Calculated properties

- SnPt2O6 in C2/m, sheet, 1 layer: PBEsol calculated direct gap Eg,dir 2.071 eV
- B1 lead selenide, substitutional tantalum on the lead site, site fraction 1/16: r²SCAN+rVV10 (remark: doubtful: the moment doesn't fit the electron count, so bands are partly filled on this k-mesh) net magnetic moment of the simulation cell (spin only) 2 μ_B, largest atomic spin magnetic moment 1.380 μ_B
- BaZn2Si2O7 in Cmcm: MN12-L calculated largest eigenvalue gap in the neighborhood of the Fermi level 3.304 eV, calculated E_LUMO − E_HOMO 3.304 eV
- PbSn4STe4 in I4/mmm: MACE-MPA-0 (machine-learned potential) atomic volume 31.7 A^3/atom
- LaInO in P4/nmm, (100) surface, 10.1 Å film: GAM work function 2.33 eV
- aragonite (calcium carbonate), (001) surface, t_film = 7.9 Å: MS-PBEl (remark: doubtful: it includes the strain energy of another functional's geometry) surface energy γ 0.57 J/m^2 [expt.: CaCO3 (R-3c): surface energy = 0.23 J/m² (single crystal, 298 K)]
- (11-20)-oriented Cu4GaTe5 surface in R3m, t_film = 8.3 Å: HSE06 work function 5.32 eV
- CsAuI4O12 in C2, neutral oxygen-site vacancy (site 4 of 6), supercell size: 36 atoms, reference: pure elements: TM (remark: doubtful: it includes the strain energy of another functional's geometry) formation energy E_f 1.54 eV
- ScHfCo2 in P4/mmm, (110) surface, 6.6 Å film: r2SCAN degree of spin polarisation around EF -5.00 %, largest atomic spin magnetic moment 1.372 μ_B
- ZrRuAu2 in P4/mmm, neutral zirconium-site vacancy, 32 atoms per supercell: PBEsol (remark: doubtful) density of states within about 0.4 eV of the Fermi energy 0.606 states/eV per atom
- (100)-oriented UBN surface in Cmcm, t_film = 7.1 Å: optPBE-vdW work function 3.55 eV
- YSO in Cmce, neutral yttrium-site vacancy, supercell size: 36 atoms, reference: pure elements: PBEsol (remark: doubtful: it relaxed to a cell whose proportions differ from the given one's by over 8%) formation energy E_f 9.53 eV
- Sc9ZrIn2 in P4/mmm, Hf substituting for Sc (site 1 of 4), 1 in 18: HSE06 density of states within about 0.4 eV of the Fermi energy 0.960 states/eV per atom
- In4GaAl2N7 in Cm, neutral indium-site vacancy (site 4 of 4), supercell size: 28 atoms, reference: pure elements: HSE06 formation energy E_f 6.06 eV
- Ca2Pd2Cu, film with its surfaces parallel to the (100) planes, approximately 7 Å thick, indexed in the ordered unit cell, with Ba on the outermost Ca sites: mBEEF density of states within about 0.2 eV of the Fermi energy 0.356 states/eV per atom
- GaAlSeS in P-3m1: LDA atomic volume 22.3 A^3/atom